Computed values

HSE06 gives the Al_{Zr} defect in monoclinic zirconia (with the pure elements as reservoirs) (remark: a hybrid suits this metal reservoir poorly; not checked against measurements) an energy of defect formation with the Fermi level at the gap centre of 3.84 eV, an energetically most favorable charge state, Fermi level halfway between VBM and CBM of -1 e, a defect formation energy at the valence band maximum (q = +1) of 3.81 eV and a defect formation energy at the valence band maximum (q = -1) of 6.48 eV.